Calculated properties

h-boron nitride [P63/mmc, hexagonal], V_N-C_B complex, at the measured lattice, charge +1, spin 1/2, about C2v symmetry, nucleus: B with 2 N at 1.42 to 1.47 Å, 2.66 Å from the atom with the most spin, mean of 2 alike | PBEsol on HSE06 geometries | ¹¹B Fermi contact term A_iso 115 MHz | dipolar hyperfine coupling T of ¹¹B (A∥ = a_iso + 2T) 8.47 MHz | ¹¹B quadrupolar coupling constant CQ 3.23 MHz | Voronoi spin population of the atom 0.142 electrons